Calculations on a Ru atom occupying a Si lattice site (RuSi) in 4H-SiC (polytype: 4H, defect charge: -1, total spin: 1/2, Si site: hexagonal, approx. defect point group: Cs) with HSE yield an integrated spin density summed over all C sites of 0.29 electrons, an integrated spin density summed over all Ru sites of 0.46 electrons and an integrated spin density summed over all Si sites of 0.25 electrons.
With r²SCAN, we obtain for bulk AlP (F-43m) in which 3.12% of the aluminum sites are occupied by germanium (impurity density 7.6×10²⁰ cm⁻³) (ordered neutral dopants, r2SCAN lattice parameters of the pristine host, site symmetry -43m) (remark: not checked against measurements) an average bond length around Ge of 2.388 angstrom, a distance of Ge from the ideal lattice position of 0.00 angstrom and a mean NN distance d<sub>NN</sub> of the replaced atom (undoped host) of 2.372 angstrom.
Calculations on the encounter complex in the gas-phase protolytic reaction of MoO<sub>2</sub>(OH)Br with H<sub>2</sub>O yielding MoO<sub>2</sub>(OH)<sub>2</sub> and HBr (total electron spin 0) with ωB97M-V//ωB97X-D3(BJ) (remark: not checked against measurements) yield a ΔH(298 K) relative to separated reactants of -38.7 kJ mol⁻¹.
With RPBE + harmonic transition-state theory on rescaled rev-vdW-DF2 geometries and vibrations, we obtain for inward diffusion of S at the Si-terminated TaSi2(10-12) surface (1.0 S atoms/nm², from its most stable site on the surface to that up to 2.15 Å deep) (remark: not checked against measurements; a lower route may have been missed) a log₁₀ k (T = 200 °C, k in s⁻¹) of -51.2, a log₁₀ k (T = 300 °C, k in s⁻¹) of -40.1 and a log₁₀ k (T = 400 °C, k in s⁻¹) of -32.2.